First-principles data

When the (01$\bar{1}$5) YCa$_{3}$Te$_{4}$ surface (space group R$\bar{3}$m) is calculated with r2SCAN+rVV10, the work function Φ is 2.60 eV.

We ran r2SCAN+rVV10 on LaYO$_{4}$ (space group Cm) and found that its G is 59 GPa and its modulus of elasticity is 155 GPa.